DFT results

When the (110) face of tetragonal Mo8Nb (space group I4/mmm) (6.7 Å thin film) is calculated with HSE06, the calculated bandgap is 0.0 eV. When tetragonal AlCoTi (space group I4mm) is calculated with HSE06, the calculated bandgap is 0.0 eV. We ran rVV10 on a two-dimensional structure of tetragonal WAg2Se4 (space group I-42m) (1-layer slab) and found that its ΔH_f is 0.0 eV/atom. When a (110) film of MnFeAl2 (about 8 Å thick) is calculated with HSE06 (remark: doubtful), the work function is 4.6 eV.